formula & case & theory & remark & result \\
\hline
bare Mo(110) & reaction MoO2Cl2 → MoO2Cl* + Cl* at a full inhibitor layer of C6H6 (bound by C6H6 → C6H5* + ½ H2; 2.6 per nm²), 1.54 nm² cell & rev-vdW-DF2//r2SCAN+rVV10 & not checked against measurements; the inhibitors move aside, over an unknown barrier & reaction energy (from the separated reactants to the adsorbed products) -2.61 eV \\
the reaction Ru(CH2CHCH2)2(cod)* + O* → Ru(CH2CHCH2)2* + cyclo[CH(O)CH2CH2CHCHCH2CH2CH]* on Ru(0001) & cod: 1,5-cyclooctadiene & r2SCAN+rVV10//rev-vdW-DF2 & this method puts whole depositions too far uphill & reaction energy (each species adsorbed separately) -1.90 eV \\